Computed values

| Crystal | Symmetry | System | Functional | Remark | Formation energy [eV] |
|---|---|---|---|---|---|
| In4Ga2P3As3 | Cm | neutral As vacancy (next to 3 Ga and 1 In), 36-atom cell, from the pure elements | r2SCAN+D4 | doubtful: it includes the strain energy of another functional's geometry | 3.16 |
| CdO₄SiZn | I2₁2₁2₁ | neutral V_{O} center (site 1 of 2), relative to the pure elements, supercell of 28 atoms | DFT (PBEsol) | - | 4.44 |